Simulation summary

HSE06 run on Zr4GeP2 [P2_1/m, monoclinic], H_i×, 28-atom supercell finished: electronic DOS in a window of about ±0.4 eV centered on the Fermi energy = 0.350 states/eV per atom
HSE06 run on Y3Ru3Zn8 [C2/m, monoclinic], Au_Ru (8-fold site), 1 out of 6 finished: electronic DOS in a window of about ±0.4 eV centered on the Fermi energy = 0.494 states/eV per atom
HSE06 run on ZrTa5Mo6 [C2/m], neutral Zr-on-Mo antisite (14-fold site), 24-atom cell finished: electronic DOS in a window of about ±0.4 eV centered on the Fermi energy = 0.765 states/eV per atom
LDA run on Cu3Sn [P6_3/mmc, hexagonal] finished: electronic DOS in a window of about ±0.4 eV centered on the Fermi energy = 0.266 states/eV per atom
PBEsol run on Ti3Zn3N [Fd-3m], Sn substituting for Ti, 1 in 12 finished: electronic DOS in a window of about ±0.4 eV centered on the Fermi energy = 0.645 states/eV per atom
r²SCAN run on Pd9Sn2Bi [P4/mmm, tetragonal], Zn_Sn, 1 out of 4 (remark: doubtful: the average over energy may be far from the value at the Fermi level itself, and can even change the other way) finished: electronic DOS in a window of about ±0.4 eV centered on the Fermi energy = 0.431 states/eV per atom
r²SCAN run on Sr3PtPd8 [C2/m, monoclinic], Pt_Pd× (6-fold site), 36-atom supercell finished: electronic DOS in a window of about ±0.4 eV centered on the Fermi energy = 0.600 states/eV per atom
r²SCAN run on HfNiCuIn [P-3m1], neutral Hf-on-Cu antisite, 32-atom cell finished: electronic DOS in a window of about ±0.4 eV centered on the Fermi energy = 0.512 states/eV per atom
PBEsol run on Mn2FePt4Ni4 [Immm, orthorhombic] finished: electronic DOS in a window of about ±0.4 eV centered on the Fermi energy = 1.298 states/eV per atom, near-EF spin polarization = 4.57 %, largest single-site spin moment (m_max) = 3.167 Bohr magnetons, mixing enthalpy with respect to Immm Fe3Pt4Ni4 and Immm Mn3Pt4Ni4 = 5.399 meV atom⁻¹
HISS run on Ta7Mo5 [Cmmm, orthorhombic] finished: electronic DOS in a window of about ±0.4 eV centered on the Fermi energy = 0.665 states/eV per atom
HSE06 run on Ru9Ir7 [P3m1, trigonal], Ag_Ru (site 1 of 9), with 3.7% silver finished: electronic DOS in a window of about ±0.4 eV centered on the Fermi energy = 0.716 states/eV per atom
SG4 run on TaNiGa [P31m, trigonal], Ge_Ga, 1 out of 9 finished: electronic DOS in a window of about ±0.4 eV centered on the Fermi energy = 0.615 states/eV per atom
TM run on V2CuNi5 [Cmmm, orthorhombic] finished: electronic DOS in a window of about ±0.4 eV centered on the Fermi energy = 0.805 states/eV per atom
SCAN+rVV10 run on tetragonal yttrium disilicide finished: electronic DOS in a window of about ±0.4 eV centered on the Fermi energy = 0.432 states/eV per atom
PBEsol run on Hf3Ni4Si4 [Immm, orthorhombic], V_Hf× (12-fold site), 33-atom supercell finished: electronic DOS in a window of about ±0.4 eV centered on the Fermi energy = 0.496 states/eV per atom
r²SCAN run on Au2CuIn [I-4m2, tetragonal], Hg_In, 1 out of 9 finished: electronic DOS in a window of about ±0.4 eV centered on the Fermi energy = 0.283 states/eV per atom